Q: What does DFT (PBE) give for zincblende AlSb?
A: The formation energy per atom is -0.18 eV atom⁻¹.
Experimentally, AlSb (F-43m) has a formation enthalpy of -50.4 kJ/mol (298 K).

Task: estimate the DFT-LDA result for TaNb2Al9 (Immm) (remark: doubtful: it includes the strain energy of another functional's geometry).
Answer: formation energy per atom -0.41 eV atom⁻¹

Q: What does DFT (PBE) give for hexagonal Pd2Ge (remark: doubtful: it includes the strain energy of another functional's geometry)?
A: The formation energy per atom is -0.51 eV atom⁻¹.

Task: estimate the DFT-LDA result for a 2D slab of SnO (Pmn21) (1 monolayer).
Answer: formation energy per atom -1.23 eV atom⁻¹

Task: estimate the DFT (r2SCAN) result for cubic BAs.
Answer: formation energy per atom -0.11 eV atom⁻¹

Task: estimate the MACE-MPA-0+D3(BJ) (machine-learned potential) result for Zn2NCl (Pna21).
Answer: formation energy per atom -0.56 eV atom⁻¹

Q: What does DFT (r2SCAN) give for HfSnO4 (P-421m) (remark: doubtful: it includes the strain energy of another functional's geometry)?
A: The formation energy per atom is -2.88 eV atom⁻¹.

Task: estimate the MACE-MPA-0 (machine-learned potential) result for Ba2SrCaTi4O12 (I4/mmm).
Answer: formation energy per atom -3.24 eV atom⁻¹

Task: estimate the DFT (r2SCAN) result for pyrite-type PtP2.
Answer: formation energy per atom -0.80 eV atom⁻¹

Task: estimate the PET-OMat-S+D3(BJ) (machine-learned potential) result for SiGe5N8 (Pm).
Answer: formation energy per atom -0.37 eV atom⁻¹

Task: estimate the DFT (PBEsol) result for chalcopyrite CuInTe2 (remark: doubtful: it includes the strain energy of another functional's geometry).
Answer: formation energy per atom -0.22 eV atom⁻¹
Measurements on CuInTe2 (I-42d) find a formation enthalpy of -107.1 kJ/mol.

Task: estimate the MS2 result for Cu3Zn2Pd (P-3m1).
Answer: formation energy per atom -0.17 eV atom⁻¹

Task: estimate the DFT (PBE) result for Ta3NbBi4 (C2).
Answer: formation energy per atom 0.49 eV atom⁻¹

Q: What does PET-OMAD-S (machine-learned potential) give for RuMo2IrSi8 (Cmmm)?
A: The formation energy per atom is -0.30 eV atom⁻¹.

Q: What does DFT-LDA give for a 2D slab of CdNiTiTe4 (R3m) (1 monolayer)?
A: The formation energy per atom is -0.21 eV atom⁻¹.

Task: estimate the DFT-LDA result for a sheet of Pt3Se4Te2 (P3m1) (1 layer).
Answer: formation energy per atom -0.26 eV atom⁻¹

Task: estimate the PBE+D3 result for Al7P3As4 (C2) (remark: doubtful: it includes the strain energy of another functional's geometry).
Answer: formation energy per atom -0.55 eV atom⁻¹

Q: What does MACE-MPA-0 (machine-learned potential) give for Sn2Pt2S3Se3Te2 (Pm) (remark: doubtful: it relaxed to a cell whose proportions differ from the given one's by over 8%)?
A: The formation energy per atom is -0.33 eV atom⁻¹.

Task: estimate the BLYP result for SnSi3CGe3 (Cm) (remark: doubtful: it includes the strain energy of another functional's geometry).
Answer: formation energy per atom 0.25 eV atom⁻¹

Q: What does MACE-MPA-0+D3(BJ) (machine-learned potential) give for InGaP2 (P3m1)?
A: The formation energy per atom is -0.26 eV atom⁻¹.

Q: What does PBE+D3(BJ) give for InAlPAs (R3m) (remark: doubtful: it includes the strain energy of another functional's geometry)?
A: The formation energy per atom is -0.28 eV atom⁻¹.

Task: estimate the PET-MAD-S 1.6+D3(BJ) (machine-learned potential) result for a sheet of SnZnSe2 (R3m) (1 layer).
Answer: formation energy per atom -0.44 eV atom⁻¹

Task: estimate the rSCAN result for Al4BP5 (Cm) (remark: doubtful: it includes the strain energy of another functional's geometry).
Answer: formation energy per atom -0.58 eV atom⁻¹

Q: What does DFT (PBE) give for InAl2As3 (P3m1) (remark: doubtful: it includes the strain energy of another functional's geometry)?
A: The formation energy per atom is -0.37 eV atom⁻¹.

Task: estimate the PET-OMAD-S (machine-learned potential) result for Ga2Al2Sb3As (R3m).
Answer: formation energy per atom -0.15 eV atom⁻¹

Q: What does DFT (PBEsol) give for YSc4AlN6 (Pm)?
A: The formation energy per atom is -1.83 eV atom⁻¹.

Q: What does DFT (PBE) give for CrTaO4 (I41md) (remark: doubtful: it includes the strain energy of another functional's geometry)?
A: The formation energy per atom is -2.59 eV atom⁻¹.

Task: estimate the optB88-vdW result for a 2D slab of Sb4SeSTe4 (Pm) (1 monolayer).
Answer: formation energy per atom -0.08 eV atom⁻¹

Q: What does MACE-MPA-0 (machine-learned potential) give for GeSi3C3Sn (Cm)?
A: The formation energy per atom is 0.37 eV atom⁻¹.

Q: What does DFT-LDA give for Mg3Ag5 (C222)?
A: The formation energy per atom is -0.22 eV atom⁻¹.

Q: What does AM05 give for WTiO4 (P-421m) (remark: doubtful: it includes the strain energy of another functional's geometry)?
A: The formation energy per atom is -2.48 eV atom⁻¹.

Task: estimate the PBE+rVV10L result for Ta2O5 (Cmmm) (remark: doubtful: it includes the strain energy of another functional's geometry).
Answer: formation energy per atom -2.88 eV atom⁻¹
Experiment gives Ta2O5 (β) a formation enthalpy of -489 kcal/mol (powder, 298.15 K, combustion bomb calorimetry).